Q: What does r2SCAN give for calcium-doped Hf0.5Zr0.5O2 in the polar Pca2_1 phase, Ca on 3.12% of cation sites with compensating V_O on 1.56% of O sites (clamped to the polar phase's (111) plane at 0% biaxial strain, in its own lowest orientation, one quasi-random Zr16Hf15CaO63 cell) (remark: not checked against measurements)?
A: The pseudocubic lattice parameter, shortest axis is 5.060 Å, the bpc (apc ≤ bpc ≤ cpc) is 5.098 Å and the longest pseudocubic axis is 5.267 Å.

Task: estimate the PBEsol result for the antipolar Pbca phase of Hf0.5Zr0.5O2 with 6.25% Ge substitution on the cation sublattice (clamped to the polar phase's (001) plane at 0% biaxial strain, in its own lowest orientation, one quasi-random Hf15Zr15Ge2O64 cell) (remark: not checked against measurements).
Answer: pseudocubic lattice parameter, shortest axis 4.985 Å, bpc (apc ≤ bpc ≤ cpc) 5.014 Å and longest pseudocubic axis 5.267 Å

Q: What does r2SCAN give for the antipolar Pbca phase of ZrO2 with 6.25% Ge substitution on the cation sublattice (clamped to the polar phase's (001) plane at -2% biaxial strain, in its own lowest orientation, one quasi-random Zr30Ge2O64 cell) (remark: not checked against measurements)?
A: The pseudocubic lattice parameter, shortest axis is 4.952 Å, the bpc (apc ≤ bpc ≤ cpc) is 5.123 Å and the longest pseudocubic axis is 5.212 Å.

Q: What does r2SCAN give for Er-doped tetragonal (P42/nmc) ZrO2 with Er on 6.25% of cation sites and compensating vacancies on 1.56% of O sites (clamped to the polar phase's (111) plane at +2% biaxial strain, in its own lowest orientation, one quasi-random Zr30Er2O63 cell) (remark: not checked against measurements; the tetragonal cell is distorted, and is tetragonal only on average)?
A: The pseudocubic lattice parameter, shortest axis is 5.136 Å, the bpc (apc ≤ bpc ≤ cpc) is 5.152 Å and the longest pseudocubic axis is 5.260 Å.

Q: What does PBEsol give for non-polar orthorhombic HfO2 (space group Pbcn) co-doped with 12.5 cat.% La and 12.5 cat.% Ta (stress-free, one quasi-random Hf24La4Ta4O64 cell) (remark: not checked against measurements)?
A: The pseudocubic lattice parameter, shortest axis is 5.012 Å, the bpc (apc ≤ bpc ≤ cpc) is 5.191 Å and the longest pseudocubic axis is 5.577 Å.

Task: estimate the r2SCAN+rVV10 result for Ti-substituted HfO2 (monoclinic, P21/c) with a Ti cation fraction of 12.5% (clamped to the polar phase's (111) plane at -2% biaxial strain, in its own lowest orientation, one quasi-random Hf28Ti4O64 cell) (remark: not checked against measurements; the monoclinic phase is strongly distorted).
Answer: pseudocubic lattice parameter, shortest axis 4.991 Å, bpc (apc ≤ bpc ≤ cpc) 5.102 Å and longest pseudocubic axis 5.320 Å

Q: What does PBEsol give for Sr-doped tetragonal (P42/nmc) HfO2 with Sr on 3.12% of cation sites and compensating vacancies on 1.56% of O sites (clamped to the polar phase's (001) plane at -3% biaxial strain, in its own lowest orientation, one quasi-random Hf31SrO63 cell) (remark: not checked against measurements; the tetragonal cell is distorted, and is tetragonal only on average)?
A: The pseudocubic lattice parameter, shortest axis is 4.872 Å, the bpc (apc ≤ bpc ≤ cpc) is 5.083 Å and the longest pseudocubic axis is 5.245 Å.

Q: What does PBEsol give for HfO2 with the monoclinic P21/c structure, B acceptors on 6.25% of the cation sublattice, O-site vacancies (1.56%) providing charge compensation (stress-free, one quasi-random Hf30B2O63 cell) (remark: not checked against measurements)?
A: The pseudocubic lattice parameter, shortest axis is 5.100 Å, the bpc (apc ≤ bpc ≤ cpc) is 5.136 Å and the longest pseudocubic axis is 5.300 Å.

Q: What does r2SCAN+rVV10 give for tetragonal (P42/nmc) HfO2 with Co on 6.25% of the cation sites and compensating vacancies on 3.12% of the O sites (stress-free, one quasi-random Hf30Co2O62 cell) (remark: not checked against measurements; the tetragonal cell is distorted, and is tetragonal only on average)?
A: The pseudocubic lattice parameter, shortest axis is 5.054 Å, the bpc (apc ≤ bpc ≤ cpc) is 5.060 Å and the longest pseudocubic axis is 5.137 Å.

Q: What does r2SCAN give for Y-doped tetragonal (P42/nmc) Hf0.5Zr0.5O2 with Y on 6.25% of cation sites and compensating vacancies on 1.56% of O sites (clamped to the polar phase's (001) plane at +3% biaxial strain, in its own lowest orientation, one quasi-random Hf15Zr15Y2O63 cell) (remark: not checked against measurements; the tetragonal cell is distorted, and is tetragonal only on average)?
A: The pseudocubic lattice parameter, shortest axis is 5.102 Å, the bpc (apc ≤ bpc ≤ cpc) is 5.219 Å and the longest pseudocubic axis is 5.436 Å.

Task: estimate the PBEsol result for monoclinic P21/c Hf0.5Zr0.5O2 with 9.38% anion-site N doping and 4.69% of O sites vacant for charge compensation (stress-free, one quasi-random Hf16Zr16O55N6 cell) (remark: not checked against measurements).
Answer: pseudocubic lattice parameter, shortest axis 5.154 Å, bpc (apc ≤ bpc ≤ cpc) 5.166 Å and longest pseudocubic axis 5.291 Å

Q: What does LDA give for Sc-doped tetragonal (P42/nmc) HfO2 with Sc on 6.25% of cation sites and compensating vacancies on 1.56% of O sites (stress-free, one quasi-random Hf30Sc2O63 cell) (remark: not checked against measurements)?
A: The pseudocubic lattice parameter, shortest axis is 5.002 Å, the bpc (apc ≤ bpc ≤ cpc) is 5.002 Å and the longest pseudocubic axis is 5.080 Å.

Q: What does HSE06 give for tetragonal (P42/nmc) ZrO2 with Mg on 3.12% of the cation sites and compensating vacancies on 1.56% of the O sites (stress-free, one quasi-random Zr31MgO63 cell) (remark: not checked against measurements)?
A: The pseudocubic lattice parameter, shortest axis is 5.075 Å, the bpc (apc ≤ bpc ≤ cpc) is 5.075 Å and the longest pseudocubic axis is 5.185 Å.

Task: estimate the LDA result for the antipolar Pbca phase of HfO2 with 25% Zr substitution on the cation sublattice (stress-free, one quasi-random Hf24Zr8O64 cell).
Answer: pseudocubic lattice parameter, shortest axis 4.958 Å, bpc (apc ≤ bpc ≤ cpc) 5.008 Å and longest pseudocubic axis 5.185 Å

Q: What does r2SCAN+rVV10 give for monoclinic (P21/c) ZrO2 with Gd on 6.25% of the cation sites and compensating vacancies on 1.56% of the O sites (clamped to the polar phase's (001) plane at +3% biaxial strain, in its own lowest orientation, one quasi-random Zr30Gd2O63 cell) (remark: not checked against measurements)?
A: The pseudocubic lattice parameter, shortest axis is 5.145 Å, the bpc (apc ≤ bpc ≤ cpc) is 5.240 Å and the longest pseudocubic axis is 5.435 Å.

Task: estimate the r2SCAN+rVV10 result for tetragonal (P42/nmc) ZrO2 doped with Al on 6.25% of the cation sites, with compensating vacancies on 1.56% and uncompensated vacancies on 1.56% of the O sites (stress-free, one quasi-random Zr30Al2O62 cell) (remark: not checked against measurements).
Answer: pseudocubic lattice parameter, shortest axis 5.057 Å, bpc (apc ≤ bpc ≤ cpc) 5.060 Å and longest pseudocubic axis 5.180 Å

Q: What does r2SCAN give for monoclinic (P21/c) Hf0.5Zr0.5O2 with Mg on 3.12% of the cation sites and compensating vacancies on 1.56% of the O sites (clamped to the polar phase's (001) plane at +2% biaxial strain, in its own lowest orientation, one quasi-random Zr16Hf15MgO63 cell) (remark: not checked against measurements)?
A: The pseudocubic lattice parameter, shortest axis is 5.148 Å, the bpc (apc ≤ bpc ≤ cpc) is 5.150 Å and the longest pseudocubic axis is 5.363 Å.

Q: What does PBEsol give for Al/F co-substituted tetragonal HfO2 of space group P42/nmc, with Al on 3.12% of cation sites and F on 1.56% of anion sites (stress-free, one quasi-random Hf31AlO63F cell) (remark: not checked against measurements; the tetragonal cell is distorted, and is tetragonal only on average)?
A: The pseudocubic lattice parameter, shortest axis is 5.049 Å, the bpc (apc ≤ bpc ≤ cpc) is 5.071 Å and the longest pseudocubic axis is 5.186 Å.

Q: What does r2SCAN+rVV10 give for Hf0.5Zr0.5O2 with the monoclinic P21/c structure, Zn acceptors on 3.12% of the cation sublattice, O-site vacancies (1.56%) providing charge compensation (clamped to the polar phase's (111) plane at -2% biaxial strain, in its own lowest orientation, one quasi-random Zr16Hf15ZnO63 cell) (remark: not checked against measurements; the monoclinic phase is strongly distorted)?
A: The pseudocubic lattice parameter, shortest axis is 5.043 Å, the bpc (apc ≤ bpc ≤ cpc) is 5.149 Å and the longest pseudocubic axis is 5.336 Å.

Q: What does LDA give for monoclinic (P21/c) ZrO2 with Ce on 6.25% of the cation sites (clamped to the polar phase's (111) plane at -3% biaxial strain, in its own lowest orientation, one quasi-random Zr30Ce2O64 cell) (remark: not checked against measurements)?
A: The pseudocubic lattice parameter, shortest axis is 5.074 Å, the bpc (apc ≤ bpc ≤ cpc) is 5.105 Å and the longest pseudocubic axis is 5.200 Å.

Task: estimate the r2SCAN+rVV10 result for monoclinic P21/c Hf0.5Zr0.5O2 (clamped to the polar phase's (111) plane at +1% biaxial strain, in its own lowest orientation, one quasi-random Hf16Zr16O64 cell) (remark: not checked against measurements).
Answer: pseudocubic lattice parameter, shortest axis 4.932 Å, bpc (apc ≤ bpc ≤ cpc) 5.082 Å and longest pseudocubic axis 5.299 Å

Q: What does PBEsol give for monoclinic (P21/c) ZrO2 (clamped to the polar phase's (111) plane at -1% biaxial strain, in its own lowest orientation) (remark: not checked against measurements; the monoclinic phase is strongly distorted)?
A: The pseudocubic lattice parameter, shortest axis is 5.070 Å, the bpc (apc ≤ bpc ≤ cpc) is 5.174 Å and the longest pseudocubic axis is 5.376 Å.

Q: What does PBEsol give for Hf0.5Zr0.5O2 with the monoclinic P21/c structure, Lu acceptors on 6.25% of the cation sublattice, O-site vacancies (1.56%) providing charge compensation (stress-free, one quasi-random Hf15Zr15Lu2O63 cell) (remark: not checked against measurements)?
A: The pseudocubic lattice parameter, shortest axis is 5.133 Å, the bpc (apc ≤ bpc ≤ cpc) is 5.192 Å and the longest pseudocubic axis is 5.299 Å.

Task: estimate the LDA result for antipolar orthorhombic (Pbca) ZrO2 with Y on 12.5% of the cation sites and compensating vacancies on 3.12% of the O sites, with the dopants filling adjacent cation planes in turn, normal to the polar phase's a axis (stress-free, Zr28Y4O62 cell).
Answer: pseudocubic lattice parameter, shortest axis 5.047 Å, bpc (apc ≤ bpc ≤ cpc) 5.075 Å and longest pseudocubic axis 5.209 Å